Compound; Space group; System; Method; Remark; Result
Na2LiPSe4; I-4; (100)-oriented surface, 14.2-Å-thick slab; PET-OMAD-S+D3(BJ) (machine-learned potential); -; surface energy γ 0.42 J/m²
TaMo2N3; P-31m; -; TM; -; average DOS within approximately ±0.4 eV of the Fermi level 0.421 states/eV per atom
CaPd2O4; I41/a; neutral v_Ca center, 28 atoms/cell; MS2; -; average DOS within approximately ±0.4 eV of the Fermi level 0.743 states/eV per atom
Mg5Ag5Zn2; C2/m; Ga substituting for Zn, 1 in 6; DFT-PBEsol; -; average DOS within approximately ±0.4 eV of the Fermi level 0.295 states/eV per atom
CrMnRuSb; F-43m; (110)-oriented surface, 8.6-Å-thick slab; DFT-PBEsol; doubtful: the cells may be in different spin or electronic states, so their differences needn't come from the stated change; spin polarization P close to the Fermi level 43.46 %
MgScNO; P4/mmm; neutral v_N center, 32-site supercell, all Δμ = 0 relative to the elemental phases; r²SCAN+rVV10; doubtful: it includes the strain energy of another functional's geometry; energy of formation 4.91 eV
CaAu10Cu2; P-1; neutral v_Cu center, 26-site supercell, all Δμ = 0 relative to the elemental phases; r²SCAN+D4; -; energy of formation 0.78 eV
Cu2ZnSiSe4; I-42m; In substituting for Zn, 1 in 4; MACE-MPA-0 (machine-learned potential); -; substitution energy 0.62 eV
ScAl2; Cmmm; neutral v_Al center, 72 atoms/cell; DFT (LDA); -; average DOS within approximately ±0.4 eV of the Fermi level 0.443 states/eV per atom
LaAg3Zn2; P63/mmc; (10-10)-oriented surface, 11.8-Å-thick slab; DFT-PBEsol; -; work function φ 3.98 eV
Y2HfO5; Cmcm; (001)-oriented surface, 16.1-Å-thick slab; HSE06@PBE; -; ionization potential 5.60 eV
YbCr2Si2; I4/mmm; (100)-oriented surface, 7.4-Å-thick slab; DFT-PBEsol; doubtful; "mean nearest-neighbor separation 2.495 Å; slab thickness between the outermost nuclei 6.020 Å; shortest nearest-neighbor distance 2.373 Å"
Na2PdO3; C2/m; -; PBEsol+DMFT; -; "largest screened d-shell local moment in the paramagnetic phase 0.049 Bohr magnetons; largest instantaneous d-electron local moment 1.111 Bohr magnetons"
LaPtI; P-3m1; -; vdW-DF-cx; -; formation energy from the elements -1.48 eV per atom
BeZnTe2; Cm; -; DFT-PBEsol; -; "mh* (harmonic average over directions) 0.255 m₀; G_Hill 30.26 GPa; E_VRH 76.70 GPa; Poisson's ratio (Voigt–Reuss–Hill average) 0.267; longitudinal sound velocity vl (polycrystalline) 4.172 km s⁻¹; S-wave velocity of the polycrystalline material 2.352 km s⁻¹"
Ag3Cu; -; (0001) film, about 9 Å thick, with Zn for the outermost Ag; TM; -; calculated band-gap energy 0.00 eV